Computed values

1. amorphous InGaZnO₄ quenched at 270 K/ps, O atom (bonded to 1 In, 1 Ga and 2 Zn at 1.88 to 2.39 Å), quenched, defect-free, sample ID 5: r²SCAN (remark: such values missed their lab check; a learned potential made the glass) quadrupole coupling C_Q of ¹⁷O -1.11 MHz, field-gradient asymmetry η 0.76